DFT results

[ωB97M-V//ωB97X-D3(BJ)] gaseous NbCl5(PMe3), name: pentachloro(trimethylphosphine)niobium: change in cation energy upon geometry optimization from the neutral structure = -0.80 eV, E(anion//anion) − E(anion//neutral) = -0.38 eV
[ωB97M-V//ωB97X-D3(BJ)] gaseous Cr(CO)4(PF3), name: tetracarbonyl(trifluorophosphine)chromium (remark: a ground state's spin is unsure): change in cation energy upon geometry optimization from the neutral structure = -0.52 eV
[ωB97M-V//ωB97X-D3(BJ)] gaseous Y(NH2)(OiPr)2, name: amidodiisopropoxoyttrium: change in cation energy upon geometry optimization from the neutral structure = -0.74 eV, E(anion//anion) − E(anion//neutral) = -0.19 eV
[ωB97M-V//ωB97X-D3(BJ)] gaseous Sc(SMe)3, name: tris(methanethiolato)scandium: energy change on relaxation and rearrangement of the cation after vertical ionization = -0.77 eV, E(anion//anion) − E(anion//neutral) = -0.36 eV